* Sn2ZrS3Te3 (P3m1): r2SCAN meta-GGA density of states within about 0.2 eV of the Fermi level 0.200 states/eV per atom
* AlCo3 (Pm-3m): HLE17 density of states within about 0.2 eV of the Fermi level 0.605 states/eV per atom, mean Fermi velocity 3.131 10⁵ m/s, spin polarisation near the Fermi level -44.76 %, largest spin moment on one atom 1.467 μB
* La4RhAg3 (Pmm2), biaxially strained by -1.5% in the (100) plane: mBEEF density of states within about 0.2 eV of the Fermi level 0.798 states/eV per atom
* BaAu3Ni2 (P6/mmm): optB86b-vdW density of states within about 0.2 eV of the Fermi level 0.617 states/eV per atom
* NbCuCo (P6_3/mmc): DFT-LDA density of states within about 0.2 eV of the Fermi level 0.699 states/eV per atom
* MnPtCo3Ni3 (Amm2), at the lattice parameters of MnFeCo3Ni3: GGA-PBEsol density of states within about 0.2 eV of the Fermi level 1.340 states/eV per atom, spin polarisation near the Fermi level -17.79 %, largest spin moment on one atom 2.670 μB
* MnPd2PtNi4 (P4/mmm): r2SCAN meta-GGA density of states within about 0.2 eV of the Fermi level 0.990 states/eV per atom, spin polarisation near the Fermi level -67.62 %, shear modulus (Hill average) 77.43 GPa, Young's modulus (Hill average) 204.4 GPa, elastic constant C11 267.8 GPa, elastic constant C12 148.2 GPa
* HfTaSnTe6 (P3m1): r²SCAN+rVV10 density of states within about 0.2 eV of the Fermi level 0.425 states/eV per atom
* Zr2Ag (Cmmm), at the lattice parameters of Ti2Ag: PBEsol+SOC density of states within about 0.2 eV of the Fermi level 1.306 states/eV per atom
* BaSrNiSbO6 (F-43m), (001) in-plane biaxial strain of +2%, no out-of-plane cell relaxation: SCAN+rVV10 density of states within about 0.2 eV of the Fermi level 0.169 states/eV per atom
* MnFe2PtPd2 (C2/m), at the lattice parameters of MnFe2PtNi2: r²SCAN-L density of states within about 0.2 eV of the Fermi level 0.633 states/eV per atom, spin polarisation near the Fermi level -13.19 %, largest spin moment on one atom 3.443 μB
* Ca3RhCu (P2_1/m), biaxially strained by +1.6% in the (100) plane: r2SCAN meta-GGA (remark: doubtful) density of states within about 0.2 eV of the Fermi level 0.348 states/eV per atom
* Zn5S2SeTe2 (C2/m): GGA-PBEsol density of states within about 0.2 eV of the Fermi level 0.187 states/eV per atom
* Pt3In (I4/mmm), +2.4% uniaxial deformation along [110]: WC density of states within about 0.2 eV of the Fermi level 0.895 states/eV per atom, mean Fermi velocity 3.230 10⁵ m/s
* CuGa2S4 (P-3m1), at the lattice parameters of CrGa2S4: rVV10 density of states within about 0.2 eV of the Fermi level 0.417 states/eV per atom
* Ga3AlPSb3 (R3m): MN12-SX density of states within about 0.2 eV of the Fermi level 0.025 states/eV per atom
* V4Mo3Ru2 (P-3m1), 8 GPa: MS1 density of states within about 0.2 eV of the Fermi level 0.634 states/eV per atom
* Au3Cu2 (P-3m1): BEEF-vdW density of states within about 0.2 eV of the Fermi level 0.328 states/eV per atom
* VSnS2Se2 (P-3m1): r²SCAN-L density of states within about 0.2 eV of the Fermi level 0.291 states/eV per atom, spin polarisation near the Fermi level 84.48 %, largest spin moment on one atom 1.293 μB
* Ti2Rh2ZnGa (C2/m): DFT-LDA density of states within about 0.2 eV of the Fermi level 0.612 states/eV per atom
* HfNb2MoC4 (C2/m), +1.5% uniaxial deformation along [001]: GGA-PBEsol density of states within about 0.2 eV of the Fermi level 0.413 states/eV per atom, energy relative to the unstrained cell 3.111 meV/atom, uniaxial stress, positive in tension 6.036 GPa
* FePbTeO6 (P312): GGA-PBEsol density of states within about 0.2 eV of the Fermi level 0.383 states/eV per atom, spin polarisation near the Fermi level -99.99 %, largest spin moment on one atom 1.654 μB
* Ba2Cu2PAs (P-6m2): SCAN+rVV10 density of states within about 0.2 eV of the Fermi level 0.104 states/eV per atom
* TiNb2C2 (P4/mbm): MS-B86bl density of states within about 0.2 eV of the Fermi level 0.270 states/eV per atom